[DFT (r2SCAN)] Sc₄C₃ in I-43d, no. 220, interstitial Ag: volume that one added Ag atom takes up = 29.9 Å³, change of the cell's net moment with one Ag atom added = 1 μB
[DFT (r2SCAN)] Ti3SiN in Cmcm, interstitial Ag: volume that one added Ag atom takes up = 25.8 Å³, change of the cell's net moment with one Ag atom added = 0.00 μB
[DFT (r2SCAN)] Ruddlesden-Popper Ba₂ZrO₄ in I4/mmm, no. 139, interstitial Ag: volume that one added Ag atom takes up = 18.8 Å³, change of the cell's net moment with one Ag atom added = 0.00 μB
[DFT (r2SCAN)] HfTaC₂ in R-3m, no. 166, interstitial Ag (remark: with one C atom pushed out of its site): volume that one added Ag atom takes up = 24.2 Å³